Q: What does r2SCAN+U give for FeAlF5 (Immm)?
A: The E_form is -3.3 eV atom⁻¹.